At the HSE06, intrinsic part, bands filled at 300 K level, LaTe2 [P4/nmm] shows a HSE06 SHC of -24 ħ/e S/cm and a SHC for spin along the spin-current direction (HSE06) of 52 ħ/e S/cm.

According to HSE06, intrinsic part, bands filled at 300 K, Pa2AlGe5 [P4/mmm] has a HSE06 SHC of -558 ħ/e S/cm and a SHC for spin along the spin-current direction (HSE06) of 93 ħ/e S/cm.

According to HSE06, intrinsic part, bands filled at 300 K, Ta6O [C2/c] has a HSE06 SHC of -915 ħ/e S/cm and a SHC for spin along the spin-current direction (HSE06) of 322 ħ/e S/cm.

At the HSE06, intrinsic part, bands filled at 300 K level, ZrPo3 [P2_1/m] shows a HSE06 SHC of 164 ħ/e S/cm and a SHC for spin along the spin-current direction (HSE06) of 178 ħ/e S/cm.

According to HSE06, intrinsic part, bands filled at 300 K, orthorhombic PtSi [Pnma] has a HSE06 SHC of 109 ħ/e S/cm and a SHC for spin along the spin-current direction (HSE06) of 73 ħ/e S/cm.

According to HSE06, intrinsic part, bands filled at 300 K, LiCu3Bi8Te2 [R3m] has a HSE06 SHC of 401 ħ/e S/cm and a SHC for spin along the spin-current direction (HSE06) of 637 ħ/e S/cm.

At the HSE06, intrinsic part, bands filled at 300 K level, Ge2Bi2Po3Te2 [P-3m1] shows a HSE06 SHC of 69 ħ/e S/cm and a SHC for spin along the spin-current direction (HSE06) of 40 ħ/e S/cm.

At the HSE06, intrinsic part, bands filled at 300 K level, RaPtBi [P-6m2] shows a HSE06 SHC of 497 ħ/e S/cm and a SHC for spin along the spin-current direction (HSE06) of 625 ħ/e S/cm.

At the HSE06, intrinsic part, bands filled at 300 K level, MgIr2Sn2 [Pmmn] shows a HSE06 SHC of 525 ħ/e S/cm and a SHC for spin along the spin-current direction (HSE06) of 122 ħ/e S/cm.

At the HSE06, intrinsic part, bands filled at 300 K level, MoIrGa [F-43m] shows a HSE06 SHC of 93 ħ/e S/cm and a SHC for spin along the spin-current direction (HSE06) of 0 ħ/e S/cm.

At the HSE06, intrinsic part, bands filled at 300 K level, HfTaCP [R3m] shows a HSE06 SHC of -131 ħ/e S/cm and a SHC for spin along the spin-current direction (HSE06) of 129 ħ/e S/cm.

According to HSE06, intrinsic part, bands filled at 300 K, CaPtGe [P2_13] has a HSE06 SHC of 307 ħ/e S/cm and a SHC for spin along the spin-current direction (HSE06) of 108 ħ/e S/cm.

According to HSE06, intrinsic part, bands filled at 300 K, SiAs2Te4 [R-3m] has a HSE06 SHC of 1 ħ/e S/cm and a SHC for spin along the spin-current direction (HSE06) of 5 ħ/e S/cm.

At the HSE06, intrinsic part, bands filled at 300 K level, Bi4Te [P3m1] shows a HSE06 SHC of 813 ħ/e S/cm and a SHC for spin along the spin-current direction (HSE06) of 193 ħ/e S/cm.

At the HSE06, intrinsic part, bands filled at 300 K level, BiSnTe [P-3m1] shows a HSE06 SHC of 634 ħ/e S/cm and a SHC for spin along the spin-current direction (HSE06) of 164 ħ/e S/cm.

At the HSE06, intrinsic part, bands filled at 300 K level, TiTa3C4 [Pm-3m] shows a HSE06 SHC of -155 ħ/e S/cm and a SHC for spin along the spin-current direction (HSE06) of 0 ħ/e S/cm.